Within binary-encounter-Bethe (BEB) theory on G0W0 levels//ωB97X-D3(BJ), gaseous CuCl(py) (name: chloro(pyridine)copper) (remark: not checked against measurements) is found to have a peak total electron-impact ionization cross section of 19.4 Å² and an electron energy at the peak of the ionization cross section of 88 eV.

Within binary-encounter-Bethe (BEB) theory on Hartree-Fock orbitals with an ωB97M-V threshold, gaseous SbH2Cl (name: chlorodihydridoantimony) (remark: this method missed its lab check) is found to have a peak total electron-impact ionization cross section of 8.53 Å².

Within binary-encounter-Bethe (BEB) theory on Hartree-Fock orbitals with an ωB97M-V threshold, gaseous MgH(NHMe) (name: hydrido(methylamido)magnesium) (remark: this method missed its lab check) is found to have a peak total electron-impact ionization cross section of 9.01 Å².

gaseous ScFCl2 (name: dichlorofluoroscandium) was studied in binary-encounter-Bethe (BEB) theory on G0W0 levels//ωB97X-D3(BJ) (remark: not checked against measurements), where its peak total electron-impact ionization cross section equals 11.2 Å² and its electron energy at the peak of the ionization cross section equals 76 eV.